When Mn<sub>2</sub>O<sub>5</sub>Sc (#55) is calculated with r2SCAN+U shifted to the HSE06 gap, the refractive index at 589 nm (along a) is 2.28, the refractive index at 589 nm (along b) is 2.41 and the refractive index at 589 nm (along c) is 2.46.

When FeKO<sub>4</sub>Si (#173) is calculated with r2SCAN+U shifted to the HSE06 gap, the refractive index at 589 nm (across c) is 1.68 and the refractive index at 589 nm (along c) is 1.69.